First-principles data

- Ce3Co7P5 (space group I-4m2): DFT-r2SCAN (remark: the magnetic order is undecided) net magnetization 0.39 Bohr magnetons per atom